First-principles data

Within DFT-PBEsol, Ba3V2O7 [#139] (remark: doubtful) is found to have a formation energy of -2.84 eV/atom.

MgAgCl3 [P21/m] was studied in DFT (r2SCAN), where its formation energy equals -1.51 eV/atom.

Within DFT-PBEsol, LuSc2InN4 [#10] is found to have a formation energy of -1.46 eV/atom.

TiNb4 [I4/m] was studied in hybrid DFT (HSE06) (remark: doubtful: it includes the strain energy of another functional's geometry), where its formation energy equals 0.04 eV/atom.